Task: estimate the r²SCAN+rVV10 result for TlInBr4Cl2 (C2/m).
Answer: atomic volume 30.1 Å³ per atom

Task: estimate the r2SCAN result for LiEr2NS2 (P-3m1).
Answer: area-weighted mean surface energy from the Wulff construction 0.61 J/m^2, surface area fraction of the dominant form on the equilibrium crystal shape 60 %, equilibrium morphology flatness 1.48, crystal elongation from the Wulff construction 1, ECS sphericity 0.86 and formation energy E_f of 5 nm NPs -1.929 eV/atom

Task: estimate the band alignment in G0W0 (on r²SCAN's bands) result for the (201) facet of mercury(II) metavanadate (HgV2O6) (C2/m).
Answer: ionization energy (G0W0) 8.31 eV and E_vac − E_CBM (G0W0, most stable face) 4.92 eV

Task: estimate the r²SCAN+rVV10 result for the (0001) facet of Rh3TlB2 (rhodium thallium boride) (P-6m2).
Answer: electron work function 4.07 eV

Q: What does RPBE give for the (10-13) facet of W4TcP5 (tungsten technetium phosphide) (P-6m2)?
A: The RPBE adsorption energy of N is -0.81 eV.

Task: estimate the VASP (PBEsol) result for CdTe doped to 10^18 cm⁻³ with arsenic and grown at 600 °C in 10^0 bar of hydrogen with the anion chemical potential a fraction 0.2 of the way from the anion-poor to the anion-rich limit.
Answer: log10 of the hole concentration in cm⁻³ 17.86, base-10 logarithm of the equilibrium solubility in cm⁻³ 19.21 and chemical potential excess over saturation -0.338 eV

Task: estimate the the learned potential PET-MAD (on structures that it relaxed and DFT didn't) result for Li5O2(OH) (P21/m) (ion: Li, by: vacancy).
Answer: activation energy for Li vacancy hopping (machine-learned force field) 0.35 eV and Em(V_Li) for 3D percolation (MLIP) 0.92 eV

Task: estimate the r²SCAN+rVV10 result for Be3Te2I2 (P-4m2).
Answer: density 4.92 g/cm3, energy relative to competing phases 13 meV atom⁻¹ and E_coh 3.32 eV/atom

Task: estimate the r²SCAN+rVV10 result for LaYO2Br2 (P4mm).
Answer: EST(h⁺) 0.30 eV and self-trapped hole (STH) level above Ev 1.27 eV

Q: What does r2SCAN give for LaNi2Ge2 (lanthanum nickel germanide) (I4/mmm)?
A: The atomic volume is 17.3 Å³ per atom.

Task: estimate the r²SCAN+rVV10 result for the (110) facet of Heusler LiNi2Sn (no spin).
Answer: surface energy σ 1.33 J/m^2

Task: estimate the PBE result for the (0001) facet of Ba-Lu-Rh compound Ba2Lu4Rh11 (P-3m1).
Answer: surface energy σ 0.11 J/m^2